r2SCAN+rVV10 predicts that Cu self-diffusion along the coherent interface of Cu(111) with two sheets of h-BN (1:1 coincidence cell, rotation angle 0°, BN strained by 0.7% and 0.7%) (remark: the same calculation in r2SCAN missed its lab check; an idealized interface) has a formation energy of a Cu vacancy, E$_f$^vac of 0.97 eV and a Cu self-interstitial formation energy of 1.28 eV.
GGA-PBEsol gives Cu self-diffusion along the coincidence interface of Cu(111) with Al-terminated wurtzite AlN(0001) (13:9 coincidence cell, rotation angle 13.9°, AlN strained by -2.2% and -2.2%) (remark: the same calculation in r2SCAN missed its lab check; an idealized interface) a formation energy of a Cu vacancy, E$_f$^vac of 1.17 eV and a Cu self-interstitial formation energy of 2.35 eV.